First-principles data

[r2SCAN] SiC (#216), Si-site V in the core of the 90° Si-core Shockley partial, Burgers vector 1/6⟨112⟩, line along ⟨110⟩, glide plane (111), core structure: glide set, with the double-period reconstruction, one defect per 12.3 Å of line: nearest-neighbor distance of V in bulk, q = +1 = 1.92 Å, Löwdin atomic charge on V in the bulk (q = +1) = 1.18 e
[r2SCAN] an extra V atom in amorphous Si3N4, charge +1, mean over cells' lowest sites (remark: this method missed its lab check; a learned potential made the glass; the guest binds to a flaw of the glass in some cells): distance from V to its nearest neighbor = 2.06 Å